First-principles data

reaction Cu(hfac)2(g) + 3 AlH3(N(CH3)3)(g) → CuAl(s) + 2 AlH2(hfac)(g) + 3 N(CH3)3(g) + 5/2 H2(g), hfac: hexafluoroacetylacetonate / rev-vdW-DF2 (remark: this method missed its lab check, putting depositions too far uphill) / electronic energy change of the reaction, ΔE -3.36 eV / reaction Gibbs energy at 200 °C with all gaseous species at partial pressures of 1 bar -5.77 eV / reaction Gibbs energy at 300 °C with all gaseous species at partial pressures of 1 bar -6.23 eV / reaction Gibbs energy at 400 °C with all gaseous species at partial pressures of 1 bar -6.69 eV
reaction Ni(CH2CHCH2)Cp(g) + 4 N2H4(g) → Ni(s) + 8 HCN(g) + 9 H2(g) / rev-vdW-DF2 (remark: this method missed its lab check, putting depositions too far uphill) / electronic energy change of the reaction, ΔE 8.29 eV / reaction Gibbs energy at 200 °C with all gaseous species at partial pressures of 1 bar -2.09 eV / reaction Gibbs energy at 300 °C with all gaseous species at partial pressures of 1 bar -3.75 eV / reaction Gibbs energy at 400 °C with all gaseous species at partial pressures of 1 bar -5.44 eV
reaction Pt(CH3)3Cp(g) + 8 HCOOH(g) → Pt(s) + 16 CO(g) + 15 H2(g) / rev-vdW-DF2 (remark: this method missed its lab check, putting depositions too far uphill) / electronic energy change of the reaction, ΔE 18.94 eV / reaction Gibbs energy at 200 °C with all gaseous species at partial pressures of 1 bar 1.08 eV / reaction Gibbs energy at 300 °C with all gaseous species at partial pressures of 1 bar -1.87 eV / reaction Gibbs energy at 400 °C with all gaseous species at partial pressures of 1 bar -4.84 eV
reaction Mo((CH3)3CN)2(N(CH3)2)2(g) + 2 SiH2Cl2(g) → MoSi2(s) + 2 CH3C(CH2)CH3(g) + 2 CH3NCH2(g) + 2 H2(g) + N2(g) + 4 HCl(g) / rev-vdW-DF2 (remark: this method missed its lab check, putting depositions too far uphill) / electronic energy change of the reaction, ΔE 5.34 eV / reaction Gibbs energy at 200 °C with all gaseous species at partial pressures of 1 bar -0.78 eV / reaction Gibbs energy at 300 °C with all gaseous species at partial pressures of 1 bar -1.88 eV / reaction Gibbs energy at 400 °C with all gaseous species at partial pressures of 1 bar -2.99 eV
reaction Co(Me-amd)2(g) + Si2H6(g) → CoSi2(s) + 2 CH3CHNCH3(g) + 2 HCN(g) + 4 H2(g), Me-amd: N,N'-dimethylacetamidinate / RPBE//rev-vdW-DF2 (remark: this method missed its lab check, putting depositions too far uphill) / electronic energy change of the reaction, ΔE 0.39 eV / reaction Gibbs energy at 200 °C with all gaseous species at partial pressures of 1 bar -3.78 eV / reaction Gibbs energy at 300 °C with all gaseous species at partial pressures of 1 bar -4.52 eV / reaction Gibbs energy at 400 °C with all gaseous species at partial pressures of 1 bar -5.27 eV
reaction 4 HfCpCl3(g) + 4 SiH2I2(g) → HfSi2(s) + 3 HfCl4(g) + 2 SiI4(g) + 10 C2H2(g) + 4 H2(g) / RPBE//rev-vdW-DF2 (remark: this method missed its lab check, putting depositions too far uphill) / electronic energy change of the reaction, ΔE 22.37 eV / reaction Gibbs energy at 200 °C with all gaseous species at partial pressures of 1 bar 13.54 eV / reaction Gibbs energy at 300 °C with all gaseous species at partial pressures of 1 bar 11.94 eV / reaction Gibbs energy at 400 °C with all gaseous species at partial pressures of 1 bar 10.31 eV
reaction 2 MoH2Cp2(g) + (CH3)3CNH2(g) → Mo2N(s) + 61/14 CpH(g) + 31/14 CH4(g) / RPBE//rev-vdW-DF2 (remark: this method missed its lab check, putting depositions too far uphill) / electronic energy change of the reaction, ΔE -0.88 eV / reaction Gibbs energy at 200 °C with all gaseous species at partial pressures of 1 bar -3.72 eV / reaction Gibbs energy at 300 °C with all gaseous species at partial pressures of 1 bar -4.30 eV / reaction Gibbs energy at 400 °C with all gaseous species at partial pressures of 1 bar -4.85 eV
reaction Ru(C6H6)(chd)(g) + AlH3(N(CH3)3)(g) → RuAl(s) + C6H6(g) + 3/4 N(CH3)3(g) + 13/4 C2H4(g) + 1/4 HCN(g), chd: 1,3-cyclohexadiene / optB88-vdW//rev-vdW-DF2 (remark: this method missed its lab check, putting depositions too far uphill) / electronic energy change of the reaction, ΔE -0.88 eV / reaction Gibbs energy at 200 °C with all gaseous species at partial pressures of 1 bar -3.42 eV / reaction Gibbs energy at 300 °C with all gaseous species at partial pressures of 1 bar -3.94 eV / reaction Gibbs energy at 400 °C with all gaseous species at partial pressures of 1 bar -4.46 eV